Simulation summary

[r²SCAN] Sn3LaSi3 [R-3, No. 148]: theoretical density = 5.62 g cm⁻³, energy relative to the most stable decomposition products = 68 meV/atom, energy of cohesion = 4.21 eV per atom, D(EF) = 0.40 per eV per atom
[r2SCAN+U] Mn2FeRe2F15 [Cc]: bulk modulus = 23 GPa
[r2SCAN+U+rVV10] MnSnVO6 [Pbcn]: theoretical density = 5.61 g cm⁻³, energy relative to the most stable decomposition products = 55 meV/atom, D(EF) = 0.05 per eV per atom
[Boltzmann equation in PET-OMat, on a structure that the potential relaxed and DFT didn't, with Gd's mass set to 45] GdB2C [Pbam, No. 55], temperature: 300, mass of: Gd, mass: 45.0: mean relative phonon linewidth at 300 K (BTE, machine-learning potential, one element's mass changed) = 0.42 %, proportion of lattice thermal conductivity due to intermode tunnelling at 300 K (Boltzmann transport, ML interatomic potential, modified mass for one element) = 0.71 %, proportion of heat-carrying phonon scattering due to 4-phonon interactions at 300 K (Peierls-Boltzmann equation, machine-learning force field, one element assigned a different mass) = 1.9 %, mean free path Λ50 at which the normalized cumulative κ_lat reaches 0.5 (BTE with an ML potential, one element's mass modified, T = 300 K) = 79.6 nm
[r2SCAN+rVV10] Ga3Te2 [R3m, No. 160]: net magnetization = 0.00 Bohr magnetons per atom
[r²SCAN] Zr2TaNb2Mn6Fe2Al2 [I-4]: ΔEf = -0.16 eV per atom
[r²SCAN] La3BaO3 [Pm, No. 6]: maximum local magnetic moment = 0.27 μ_B, magnetic polarization J = 0.01 T, magnitude of the spin polarisation of the Fermi-level density of states = 11 %
[r2SCAN+U] Ti2MnNiO6 [R3, No. 146]: shear modulus = 81 GPa, E-modulus = 212 GPa
[r²SCAN] MoCu5O4 [P-1, No. 2]: mean atomic volume = 11.6 Å3/atom
[r2SCAN+rVV10] Nb4SiS8 [F-43m, No. 216]: net magnetization = 0.00 Bohr magnetons per atom
[r²SCAN] Mn2Al9 [C2/m]: bulk modulus = 87 GPa
[r2SCAN+U] Ti3ScO6 [C2/m, No. 12]: maximum local magnetic moment = 0.63 μ_B, magnetic polarization J = 0.00 T
[r2SCAN+U linear response, Monte Carlo] CoNiLa2O6 [P2_1/c, No. 14], transition: Curie: TC (linear response) = 416 K
[r²SCAN] PbSe3 [P-421m]: theoretical density = 7.06 g cm⁻³, energy relative to the most stable decomposition products = 115 meV/atom, energy of cohesion = 2.82 eV per atom
[r²SCAN] Ga3Co4Fe [P4/mmm, No. 123]: bulk modulus = 187 GPa
[r2SCAN+U] TcWCu2O6 [R-3, No. 148]: net magnetization = 0.00 Bohr magnetons per atom
[r2SCAN+rVV10] Zn11Cd16Au4Ag18S10 [P-4m2, No. 115]: ΔEf = -0.35 eV per atom
[r²SCAN] GaCuMn2 [Fm-3m, No. 225]: maximum local magnetic moment = 3.75 μ_B, magnetic polarization J = 0.00 T, magnitude of the spin polarisation of the Fermi-level density of states = 0.00 %, energy by which FM order is favored over the best competing order = -9 meV per magnetic atom
[r2SCAN+rVV10] MoAl2Te4 [C2/m, No. 12]: mean atomic volume = 33.2 Å3/atom
[r2SCAN+U] Bi2Mo2O7 [Cc]: mean atomic volume = 13.7 Å3/atom
[r2SCAN+rVV10] In2SbTe5 [I4/mmm, No. 139]: ΔEf = -0.18 eV per atom
[HSE] Pd3TiO5 [Cmmm]: mean atomic volume = 11.9 Å3/atom
[r2SCAN+U] VGd2O5 [Pna2_1, No. 33]: theoretical density = 6.98 g cm⁻³, energy relative to the most stable decomposition products = 68 meV/atom
[r²SCAN] Co3B2 [Pnma, No. 62]: theoretical density = 7.71 g cm⁻³, energy relative to the most stable decomposition products = 141 meV/atom, energy of cohesion = 5.40 eV per atom, D(EF) = 0.41 per eV per atom
[r²SCAN] ScAgS2 [P3m1, No. 156], (01-12) facet: surface energy γ = 0.50 J/m^2
[r²SCAN] AlV7Ti4 [P-3m1, No. 164]: bulk modulus = 125 GPa
[r²SCAN] Ga2GeO5 [C2/c, No. 15]: calculated bandgap energy = 3.31 eV
[r²SCAN] calcium tetraborate [Pmn2_1, No. 31]: shear modulus = 124 GPa, E-modulus = 288 GPa
[r2SCAN+rVV10] Nb2ZrO7 [C2/c, No. 15]: mean atomic volume = 12.2 Å3/atom
[HSE06+D3] ClF·HF [P2_1, No. 4] (remark: relaxed again to a c axis 7% longer than its try's): strongest IR peak position in HSE06 = 2960 1/cm, frequency of the highest optical mode at Γ calculated with the HSE06 hybrid functional, neglecting LO–TO splitting = 3409 1/cm
[r²SCAN] Ti3Mo2C3N2 [P63/mmc]: mean linear thermal expansion coefficient at 300 K within the full quasi-harmonic approximation (r2SCAN) = 6.0 ppm/K, fraction of the positive contribution to thermal expansion canceled by modes with negative Grüneisen parameters at 300 K (r2SCAN) = 0.00 %
[r²SCAN] VTa3 [Pmm2, No. 25]: theoretical density = 14.35 g cm⁻³, energy relative to the most stable decomposition products = 33 meV/atom, energy of cohesion = 7.16 eV per atom, D(EF) = 0.72 per eV per atom